Computed values

gas-phase reaction AlH2F → AlF + H2 | transition-state theory on ωB97M(2)//ωB97M-V with Lindemann falloff (remark: the same calculation in ωB97M-V missed its lab check on main-group rates; the program warned about an electronic state) | common logarithm of the gas-phase rate coefficient in s⁻¹ at 300 °C, N2 pressure 100 Pa -20.7
C2H6 adsorbed on the Si-terminated (112) surface of tetragonal MoSi2 | RPBE//rev-vdW-DF2 (remark: the same calculation in rev-vdW-DF2 missed its lab check) | adsorption energy, with more negative values meaning stronger binding 0.12 eV | formation energy w.r.t. CH4(g) + H2(g) 0.94 eV
scandium and vanadium co-doped ZrO2, monoclinic P21/c polymorph, 9.38% and 9.38% of cation sites respectively, stress-free, one quasi-random Zr26Sc3V3O64 cell | DFT (LDA) (remark: not checked against measurements) | smallest pseudocubic lattice constant 5.047 Å | intermediate edge length of the pseudocubic cell 5.121 Å | longest edge of the pseudocubic cell 5.246 Å
gaseous Ta(O)Me3 | PBE0-D3(BJ) | d(Ta-O), centre to ligand 1.705 Å | d(Ta-C), centre to ligand 2.144 Å | q(Ta) of the central atom, IAO 1.61 e | Bader partial charge on the Ta centre 2.46 e
a Ge dangling bond (backed by two Si and one Ge) near the interface of SiO2 on relaxed Si0.5Ge0.5(001), 0.9 Å into the Si0.5Ge0.5 from interface 1, total charge +1, reaction: Ge-H + H on an anion → bare Ge + H2 | HISS + transition-state theory with a kT/h prefactor (remark: one path at one site in one model; the same calculation in HSE06 missed its lab check) | log10 of the ZPE-corrected reverse rate constant in s⁻¹ at 125 °C 5.0 | log10 of the ZPE-corrected reverse rate constant in s⁻¹ at 400 °C 8.5
an isolated pair of neutral B and Al atoms, lowest electronic state found, relative to the separate atoms | scalar-relativistic LDA (remark: not checked against measurements) | pair potential V(r) at r = 1.3 Å 6.040 eV | pair potential V(r) at r = 1.4 Å 2.805 eV | pair potential V(r) at r = 1.5 Å 0.567 eV | pair potential V(r) at r = 1.6 Å -0.920 eV | pair potential V(r) at r = 1.8 Å -2.412 eV
OH-terminated α-cristobalite SiO2(101) (4.9 single silanols/nm²), etch step (*O)2Si(OH)2 + H2O(g) + H2O(g) → (*O)Si(OH)3 + *OH + H2O(g) (H2O breaking the Si-O back bond, with a second H2O as the proton's relay; once the site has reacted with 1 H2O), 1.63 nm² cell | ωB97M-V//r2SCAN+rVV10 with a CCSD(T) cluster correction (remark: r2SCAN+rVV10 missed its lab check on barriers; a higher saddle may lie on the way) | barrier height measured from the adsorbed state 1.41 eV | transition-state energy relative to the separated reactants 0.15 eV | reverse activation barrier relative to the adsorbed products 0.83 eV
gas-phase dissociative ionization e⁻ + TeMe(SiH3) → Te(SiH3)⁺ + CH3 + 2 e⁻ | CCSD(T)//ωB97X-D3(BJ) (remark: not checked against measurements) | minimum energy thermochemically required for the reaction at 0 K 10.67 eV
dissociation of adsorbed SiF2I into SiF2* and I* on Si-terminated TaSi2(10-12) | rev-vdW-DF2 | Si-I bond length in the transition state (breaking bond) 3.58 Å | absolute value of the transition-state imaginary frequency, frozen slab 32 cm-1 | net Bader charge on the adsorbate in the activated complex -0.52 e | ZPE correction to the forward barrier -0.01 eV
amorphous phase of InGaZnO4 (3 K/ps quench), In atom (bonded to 6 O at 2.13 to 2.36 Å), defect-free, quenched sample 4 | LAK on r2SCAN geometries (remark: such values missed their lab check, which had only other elements; a learned potential made the glass) | QCC C_Q for In-115 245 MHz
isolated Sc⁰–Sr⁰ atom pair, lowest electronic state found, relative to the separate atoms | scalar-relativistic Hartree-Fock (remark: not checked against measurements) | pair potential V(r) at r = 0.25 Å 8550.7 eV | pair potential V(r) at r = 0.3 Å 5625.5 eV | pair potential V(r) at r = 0.35 Å 3927.4 eV | pair potential V(r) at r = 0.4 Å 2710.7 eV | pair potential V(r) at r = 0.45 Å 1920.0 eV | pair potential V(r) at r = 0.5 Å 1407.3 eV
isolated Cd⁰–Sb⁰ atom pair, lowest electronic state found | scalar-relativistic r2SCAN | highest occupied molecular orbital energy at a separation of 1.4 Å -5.55 eV | highest occupied molecular orbital energy at a separation of 1.5 Å -5.35 eV | highest occupied molecular orbital energy at a separation of 1.6 Å -5.20 eV | highest occupied molecular orbital energy at a separation of 1.8 Å -4.94 eV | highest occupied molecular orbital energy at a separation of 2 Å -4.71 eV | highest occupied molecular orbital energy at a separation of 2.2 Å -4.50 eV
4H-carborundum, F-vacancy pair (F_C–V_Si), on the hexagonal site of Si and the quasi-cubic site of C, net spin 2 μB at charge +1 and 1 μB at charge 0, in a metastable form at charge 0 | DFT (r2SCAN) (remark: such energies were too low in their lab check) | vertical transition energy for radiative electron capture, initial charge state +1 0.90 eV | vertical electron photoionization energy of the defect in charge state 0 1.53 eV | vertical optical emission energy, defect to valence band, charge 0 before capture 1.07 eV | vertical photoionization energy for hole emission from charge state +1 1.70 eV
Si27C18O45H54 model of organosilicate glass (SiCOH) with a methyl-to-silicon ratio of 2:3, one HF molecule | transition-state theory on PBE0-D3(BJ) on r2SCAN+rVV10 geometries (remark: not checked against measurements; the glass is a bond-switching model; uncertain by an order of magnitude or more; a real film may be far more permeable; in some cells what the saddle joins is unconfirmed, or a lower path may be missing, or the top is approximate, as no saddle converged, or the gas only turns or shifts at the saddle, or one of the path's saddles is unconfirmed, so the barrier may be too low) | log10 permeability in mol/(m s Pa) at 200 °C (dilute-gas limit, median of 5 cells) -12.1 | log10 permeability in mol/(m s Pa) at 400 °C (dilute-gas limit, median of 5 cells) -12.3
a-HfO2 functionalized with OH at 6.7 groups/nm², surface Hf atom (bonded to 6 O, and to I of the adsorbate; 3.2 Å below the adsorbate-free surface's top heavy atom) beside reacted HI (split into I (on Hf) and H (on O)), coverage 0.84 per nm² | HSE06 ΔSCF on r2SCAN+rVV10 geometries (remark: its lab check passed, but had no case like this; one small patch, and a learned potential made the glass; its calibration, in a metal, may not carry over; other products may be lower; less sure for a transition metal in a compound) | Hf 4f7/2 binding energy (referenced to the vacuum level of the adsorbate-free surface, calibrated to one measured line) 20.75 eV
amorphous 4:1:1 indium-gallium-zinc oxide, O atom (of a hydroxyl; neighbours In at 2.12 Å (which has 6 O), In at 2.27 Å (4 O), In at 2.48 Å (6 O); H at 0.987 Å; 0.99 Å from the defect) at interstitial H (charge -1; as a hydroxyl; nearest metals In at 2.3 Å, Zn at 2.4 Å, In at 2.5 Å, Zn at 2.5 Å and In at 2.7 Å) | LAK on r2SCAN geometries (remark: such values missed their lab check; a learned potential made the glass; it may ionize in a larger cell; metals trap two of the electrons, and in HSE06 such forms are almost never as stable as charge +1; the sign means little, as η is near 1) | C_Q(¹⁷O) -4.70 MHz | quadrupolar asymmetry 0.81
polar orthorhombic Hf0.5Zr0.5O2 (space group 29) with cation-site La at 6.25% and compensating O vacancies on 1.56% of the O sublattice, (001) film at +3% biaxial strain, one quasi-random Hf15Zr15La2O63 cell, single domain, axis 1 the long one and 3 along the polarization as counted from fluorite | DFT-PBEsol (remark: not checked against measurements) | piezoelectric modulus d33,f of a laterally clamped film along the surface normal -9.63 pm/V
amorphous 2:1:1 indium-gallium-zinc oxide, O atom (neighbours Zn at 1.85 Å (which has 3 O), In at 2.07 Å (4 O), In at 2.17 Å (6 O); 3.17 Å from the defect) at an O vacancy (charge +1; the missing O was bonded to 1 In, 1 Ga and 1 Zn; nearest metals Ga at 1.6 Å, In at 2.3 Å, Zn at 2.6 Å, Ga at 3.4 Å and Zn at 3.5 Å) | DFT (r2SCAN) (remark: not checked against measurements; a learned potential made the glass; this form is never the stable one in HSE06) | isotropic component of the ¹⁷O hyperfine tensor -36.2 MHz | ¹⁷O hyperfine principal value (smallest in magnitude) -22.4 MHz | ¹⁷O hyperfine tensor eigenvalue of second-largest magnitude -23.1 MHz | oxygen-17 principal hyperfine parameter A of largest magnitude -63.0 MHz
the fcc Cu(111) / about 10 Å of melt-quenched W2B / fcc Cu(111) junction, the lowest in energy of 3 small samples, listed from the bottom up, close-packed rows parallel, the two leads aligned | DFT (r2SCAN) (remark: this method missed its lab check; a learned potential made the glass; the film has reacted with the leads) | rigid W_sep at the weakest rigid cut 3.09 J m⁻² | relaxed W_sep, weakest rigid-cut plane 3.04 J m⁻² | rigid work of adhesion of the bottom Cu/W2B interface 3.83 J m⁻² | rigid work of separation between the W2B and the upper Cu 3.56 J m⁻²
Ni in place of one Al atom 4.9 Å below the Al/Sc-terminated Al3Sc(111) surface | rev-vdW-DF2 (remark: this method missed its lab check on pure metals) | E_sub (Ni replacing Al, vs. solid Al and FM solid Ni) 0.03 eV
EtI adsorbed on Ru(0001), with a full layer of H in fcc hollows, coverage 0.99 per nm², intact | r2SCAN+rVV10 (remark: not checked against measurements) | E_ad (negative values indicate attraction to the surface) -0.46 eV
(110) MgF2, top Mg atom (originally bonded to 5 F) carrying 2 HCOO (the surface has 2 F fewer), 1.58 nm² cell | r2SCAN+rVV10 (remark: a state may be metastable) | net Bader charge on the Mg atom 1.79 e | summed ligand Bader charge -1.75 e | distance the Mg atom is displaced outwards 0.13 Å | shortest magnesium–surface bond length 1.99 Å | number of remaining Mg–surface bonds 4
slab of hexagonal wurtzite GaN(0001) in contact on both sides with the B-terminated surface of short-circuited TiB2(0001) electrodes, 8 cation planes thick, AlB2-type TiB2 strained to fit the film, abrupt single-domain model | r2SCAN+rVV10 (remark: not checked against measurements; the electrode is strained by up to 5.2%; carriers spilled into the film in r2SCAN+rVV10, so barriers and fields reflect a pinned band edge, not the interface) | P_⊥(mid-film)/P_⊥(bulk) 102 %
La2AuP2O (C2/m), r2SCAN structure, axes b < c < a | DFT (r2SCAN) (remark: its Fermi surface is small, so slight doping could change this greatly; it has a gap, or nearly one, in some functional, so may be no metal) | average carrier speed at the Fermi level 2.71 ×10⁵ m/s